Computed values

| compound | symmetry | system | functional | result |
|---|---|---|---|---|
| beta1-Cu3Al | Fm-3m | Zn substituting for Cu (next to 8 Cu), 16.7% Zn | r²SCAN | length of lattice vector a 5.825 Å; mean dopant-site bond length (CN = 8) 2.530 Å; relative change in volume per atom 2.205 % |
| SnPt3Se8 | P-3m1 | - | r2SCAN+D3(BJ) | length of lattice vector a 3.750 Å; lattice parameter c 21.98 Å |
| Al10Ge2O19 | Cmc2_1 | P-for-O substitution (site 15 of 15), 1 in every 38 substituted | HSE | length of lattice vector a 5.866 Å; b-axis lattice constant 30.95 Å; lattice parameter c 7.817 Å; mean dopant-site bond length (CN = 3) 2.358 Å; relative change in volume per atom 2.359 % |
| TaV3Te8 | P-6m2 | - | r2SCAN+D3(BJ) | length of lattice vector a 3.656 Å; lattice parameter c 26.93 Å |
| MgHfNiCu | F-43m | Co-for-Cu substitution, 1 in every 8 substituted | r²SCAN | length of lattice vector a 6.214 Å; mean dopant-site bond length (CN = 8) 2.656 Å; relative change in volume per atom -0.627 % |
| Ta2Nb4As3P3 | C2 | - | r²SCAN | length of lattice vector a 4.799 Å; b-axis lattice constant 11.59 Å; lattice parameter c 7.560 Å |
| chalcopyrite ZnGeP2 | I-42d | Ga substituting for Zn, 1 in 10 | r²SCAN | length of lattice vector a 5.445 Å; lattice parameter c 10.77 Å; mean dopant-site bond length (CN = 4) 2.370 Å; relative change in volume per atom 0.263 % |
| titanite-type CaGe2O5 | C2/c | Bi-for-Ge substitution (4-fold site), 1 in every 8 substituted | r²SCAN | length of lattice vector a 6.653 Å; b-axis lattice constant 8.929 Å; lattice parameter c 7.032 Å; mean dopant-site bond length (CN = 4) 2.060 Å; relative change in volume per atom 4.898 % |